Computed values

r²SCAN run on CaLa2Al in #123 finished: La–Al nearest-neighbor distance = 3.25 Å, nearest-neighbour spacing d(Ca–Ca) = 3.71 Å